First-principles data

Calculations on C17H14CuN3S in P-1, No. 2 with r2SCAN+rVV10 yield an elastic tensor component C11 of 43.1 GPa, an elastic tensor component C12 of 10.5 GPa, an elastic tensor component C13 of 15.2 GPa, an elastic tensor component C22 of 19.2 GPa, an elastic tensor component C23 of 10.0 GPa and an elastic tensor component C33 of 17.1 GPa.
With DFT-r2SCAN, we obtain for LaNi2Zn4 in P4_2/mnm, No. 136 a shortest Ni–Zn bond length of 2.50 angstrom and a shortest La–Ni bond length of 2.77 angstrom.
With r2SCAN+rVV10, we obtain for Ce2TeS2 in P-3m1, No. 164 a formation energy per atom of -2.20 eV/atom.
Calculations on TiNiPdZn in I-4m2, No. 119 with DFT-r2SCAN yield an EFG V_zz (Zn) of -0.27 ×10²¹ V/m², an EFG asymmetry (Zn) of 0.00, an absolute value of eQV_zz/h at the zinc nucleus of 0.807 MHz and a highest zero-field quadrupole resonance frequency of the Zn nuclei of 0.242 MHz.
Calculations on BaZnBi3 in Pmn2_1, No. 31 with r2SCAN+rVV10 yield a reflectance at 450 nm of 47 %, a reflectance at 550 nm of 52 %, a reflectance at 633 nm of 54 % and a reflectance at 650 nm of 55 %.
With r2SCAN shifted to the HSE06 gap, we obtain for Rb2Ni2PdS4 in Fmmm a RI at 589 nm (along a) of 2.66, a refractive index n along [010] at λ = 589 nm of 2.82 and an index of refraction for c-polarized light (589 nm) of 2.64.
With r2SCAN+U, we obtain for La2CoGeO6 in R-3 an effective hole mass parallel to the ab plane of 3.1 m_e and a hole effective mass along c of 3.7 m_e.
Calculations on V2AuN in R-3m, No. 166 with DFT-r2SCAN yield a V-projected spin moment magnitude from a calculation with spin-orbit coupling of 0.79 μ_B.